{"compound": "β-Si3N4(0001) (6.0 NH2/nm², 6.0 NH/nm²)", "system": "Al atom (bonded to 3 N, and to N of the surface) of intact adsorbed Al(NMe2)3, coverage 0.67 × 10¹⁴ cm⁻²", "method": "r2SCAN+rVV10", "distance from Al to its nearest bonded N neighbour [angstrom]": 1.83, "length of the longest aluminum–nitrogen bond [angstrom]": 1.85, "r(Al_ads–N_surf) [angstrom]": 2.00, "vertical distance above the highest heavy atom of the adsorbate-free surface [angstrom]": 2.0}
{"compound": "a single Ru adatom at an A step (with a square microfacet), with Zn in every third site of its edge, of Ru(0001)", "method": "r2SCAN+rVV10", "remark": "the adatom is metastable, as it's lower once it enters or rearranges the surface; the slab's magnetism may be an artefact; the added element's arrangement is assumed", "E_step − E_terrace (adatom at the lower step edge) [eV]": -1.147}